Calculated properties

free-standing rs-AlN(100) (bulk space group Fm-3m, thickness of 8 cation layers), 2×2 in-plane cell, uptake of 2 H2O per face per 32 Å²
functional: one-shot HSE06 on r2SCAN+rVV10 orbitals and geometries
remark: not checked against measurements
energy of the crystal that it was cut from relative to the bulk wurtzite (P63mc) phase: 314.4 meV per cation